crystal  space group  system  theory  result
CaC7  Cmmm, orthorhombic  spin-orbit: if heavy  isotropic Eliashberg theory in r2SCAN  superconducting temperature by isotropic Eliashberg theory in r2SCAN, with any correction for spin-orbit coupling 17.3 K
Sr4HgSi  P21/m  spin-orbit: if heavy  Eliashberg theory (on r2SCAN's linear response, with PBEsol's spin-orbit correction)  superconducting temperature by isotropic Eliashberg theory in r2SCAN, with any correction for spin-orbit coupling 0.0 K; superconducting temperature by anisotropic Eliashberg theory in r2SCAN, with any correction for spin-orbit coupling 0.0 K; electron-phonon coupling λ in r2SCAN, with any correction for spin-orbit coupling 0.30; logarithmic mean energy of the phonons that couple in r2SCAN, with any correction for spin-orbit coupling 6.6 meV; Sommerfeld coefficient γ in r2SCAN, with any correction for spin-orbit coupling 8.65 mJ/(mol K²); product of λ and the phonons' mean square energy 27 meV²
Ca3Rh5In  P-3m1, trigonal  spin-orbit: if heavy  isotropic Eliashberg theory in r2SCAN  superconducting temperature by isotropic Eliashberg theory in r2SCAN, with any correction for spin-orbit coupling 0.0 K
TiH2  R-3m, rhombohedral  spin-orbit: if heavy  isotropic Eliashberg theory in r2SCAN  superconducting temperature by isotropic Eliashberg theory in r2SCAN, with any correction for spin-orbit coupling 0.3 K